Crystal, Symmetry, Method, Magnetic moment [μ_B/atom]
O3 Rh1 Yb1, Cmcm, DFT (r2SCAN), 0.00
B4 Co6 Hf1 La1, Pmmm, DFT (r2SCAN), 0.00
Ag2 O4 Pu1, P2/m, DFT (r2SCAN), 0.29
Fe16 Ni5 O32 Zn3, P1, r2SCAN+U, 0.71
Ca1 Cl8 Np2, C2/m, r2SCAN+rVV10, 0.00
K2 S3 U1, C2/m, r2SCAN+rVV10, 0.33
In1 Ni2 Pt1, I4̄m2, DFT (r2SCAN), 0.25
Ni1 Se2 Y3, Immm, DFT (r2SCAN), 0.00
Al3 Fe1 Ta2, P6₃/mmc, DFT (r2SCAN), 0.00
Na1 S6 Sb2 U1, R3, r2SCAN+rVV10, 0.10
La2 Li1 Np1 S6, P2₁/c, DFT (r2SCAN), 0.00
FeRhAl2, I4/mmm, DFT (r2SCAN), 0.00
Hg2PuF8, I-4, r2SCAN+U, 0.36
Cu1 Ni2 Pt1, I4̄m2, DFT (r2SCAN), 0.46
Ba3 O9 Sc1 Sn2, P3̄m1, DFT (r2SCAN), 0.07
YCoP, I41md, DFT (r2SCAN), 0.22
Ag1 Cl5 Fe1, C2/c, r2SCAN+U+rVV10, 0.00
NiTc2O8, C2/m, r2SCAN+U+rVV10, 0.00
Ac1 Cu2 F8 Sr1, I4̄, DFT (r2SCAN), 0.08
Na2 O6 U1 V2, C2/m, r2SCAN+U, 0.55
EuYAgTe3, Cmcm, r2SCAN+rVV10, 1.17
Mo6 S8 U1, R3̄, DFT (r2SCAN), 0.15
Cr1 Fe1 Nb1, Amm2, DFT (r2SCAN), 0.14
In1 Li3 Se8 U3, R3̄m, DFT (r2SCAN), 0.53
Ca3 N3 W1, Cmcm, DFT (r2SCAN), 0.07
B2 Ba2 Fe2 Mg1 O18 P4, P1, r2SCAN+U, 0.00
KNiGa₂(PO₄)₃·2H₂O, C2/c, r2SCAN+U, 0.08
TlCu5V3O13, P-1, DFT (r2SCAN), 0.00
Ti6GaAl5, P2/m, DFT (r2SCAN), 0.00
K4 Li1 O12 Pu3, P1, r2SCAN+U, 0.25
In3 Na3 O8 Tc1, R3̄m, DFT (r2SCAN), 0.00
F6 Mo1 V1, Fm3̄m, r2SCAN+U, 0.12